{"compound": "delta-tungsten mononitride", "space_group": "P6̄m2, No. 187", "system": "(112̄0) surface, 7.2 Å film", "method": "MACE-MPA-0 (machine-learned potential)", "surface energy per unit area [J m⁻²]": 2.19}
{"compound": "RhGe", "space_group": "Pnma", "system": "(001) surface, 9.7 Å film", "method": "DFT (PBE)", "remark": "doubtful: it includes the strain energy of another functional's geometry", "surface energy per unit area [J m⁻²]": 1.60}
{"compound": "bcc Fe", "space_group": "Im-3m", "system": "(001) surface, 7.1 Å film", "method": "DFT-LDA", "remark": "doubtful: it includes the strain energy of another functional's geometry", "surface energy per unit area [J m⁻²]": 3.37, "measured": "Fe (Im-3m): mean surface energy = 1.95 J/m² (in ultra high vacuum or helium)"}
{"compound": "tetragonal BaAl₄ intermetallic", "space_group": "I4/mmm, No. 139", "system": "(100) surface, 9.1 Å film", "method": "DFT (PBEsol)", "surface energy per unit area [J m⁻²]": 0.90}
{"compound": "monoclinic Cd₄SSe₃", "space_group": "Cm, No. 8", "system": "(010) surface, 4.3 Å film", "method": "SevenNet-l3i5 (machine-learned potential)", "surface energy per unit area [J m⁻²]": 0.21}
{"compound": "monoclinic silver sulfide AgS", "space_group": "C2/c, No. 15", "system": "(010) surface, 4.2 Å film", "method": "PW91", "surface energy per unit area [J m⁻²]": 0.72}
{"compound": "NbNi3", "space_group": "Pmmn", "system": "(100) surface, 4.2 Å film", "method": "PET-OMat-S (machine-learned potential)", "surface energy per unit area [J m⁻²]": 2.17}
{"compound": "Zr2Ga", "space_group": "I4/mcm", "system": "(100) surface, 9.9 Å film", "method": "PET-MAD-S 1.6 (machine-learned potential)", "surface energy per unit area [J m⁻²]": 2.16}
{"compound": "monoclinic AsNbP", "space_group": "C2/m, No. 12", "system": "(100) surface, 4.0 Å film", "method": "DFT (PBEsol)", "remark": "doubtful: it includes the strain energy of another functional's geometry", "surface energy per unit area [J m⁻²]": 1.51}
{"compound": "cubic Ba₂YTaO₆ (barium yttrium tantalate)", "space_group": "Fm3̄m, No. 225", "system": "(110) surface, 9.0 Å film", "method": "PET-OMat-S (machine-learned potential)", "surface energy per unit area [J m⁻²]": 1.24}
{"compound": "trigonal C₂GeSi₂Sn", "space_group": "P3m1, No. 156", "system": "(112̄0) surface, 3.5 Å film", "method": "DFT (PBE)", "remark": "doubtful: it includes the strain energy of another functional's geometry", "surface energy per unit area [J m⁻²]": 0.72}
{"compound": "β-gallium nitride", "system": "(110) surface, 11.1 Å film", "method": "Tersoff (force field)", "surface energy per unit area [J m⁻²]": 2.04}
{"compound": "orthorhombic indium gallium arsenide In₃Ga₂As₅", "space_group": "Imm2, No. 44", "system": "(100) surface, 8.4 Å film", "method": "SevenNet-l3i5 (machine-learned potential)", "surface energy per unit area [J m⁻²]": 0.45}
{"compound": "orthorhombic magnesium cadmium oxide MgCd₃O₄", "space_group": "Amm2, No. 38", "system": "(010) surface, 4.3 Å film", "method": "PET-MAD-S 1.6 (machine-learned potential)", "remark": "doubtful: this method may have relaxed the cell to another structure than the given one", "surface energy per unit area [J m⁻²]": 2.09}
{"compound": "rock-salt AgCl", "space_group": "Fm-3m", "system": "(001) surface, 8.2 Å film", "method": "PW91", "remark": "doubtful: it includes the strain energy of another functional's geometry", "surface energy per unit area [J m⁻²]": 0.11}
{"compound": "monoclinic STe₂Zn₃", "space_group": "Cm, No. 8", "system": "(010) surface, 12.6 Å film", "method": "DFT (PBE)", "surface energy per unit area [J m⁻²]": 0.23}